Calculated properties

DFT (r2SCAN) run on ScHfRuGa intermetallic (P4mm), Ru-99 Mossbauer data finished: isomer shift against Ru metal (Ru) = -0.07 mm/s, quadrupole coupling (Ru) = 0.18 mm/s, field gradient Vzz (Ru) = 2.33 ×10²¹ V/m², field gradient's asymmetry (Ru) = 0.00
r²SCAN shifted to the HSE06 gap with spin–orbit coupling run on FrI2F (P4/mmm) finished: calculated onset above band gap = 0.56 eV, onset of direct absorption at 10 per μm = 3.39 eV, direct absorption at 589 nm = 0.13 per μm, efficiency of an ideal solar cell 0.5 μm thick by direct absorption = 11.5 %
r²SCAN+rVV10 shifted to the HSE06 gap run on SnGe2Te2Se (Cmc21) finished: refractive index at 589 nm (along a) = 3.78, refractive index at 589 nm (along b) = 3.35, refractive index at 589 nm (along c) = 6.80
r²SCAN+rVV10 run on Cs4CdBi2 intermetallic (R-3m) finished: electron effective mass = 0.26 m_e
DFT (r2SCAN) run on ScCuGa intermetallic (C2/m) finished: elastic constant (C46) = 14.3 GPa
r²SCAN+rVV10 run on barium phosphide (Ba3P2) (I-42d) finished: bulk over shear modulus = 1.69, longitudinal sound speed = 3.53 km/s, transverse sound speed = 2.03 km/s, mean sound speed = 2.25 km/s, Debye temperature = 205 K, minimum lattice thermal conductivity = 0.39 W/(m K)
DFT (r2SCAN) run on Y2ScAl intermetallic (P4mm) finished: formation energy = -0.2 eV/atom
DFT (r2SCAN) run on thulium rhodium germanide (TmRhGe) (Pnma) finished: permittivity at 633 nm (ε1) = 5.0, permittivity at 633 nm (ε2) = 13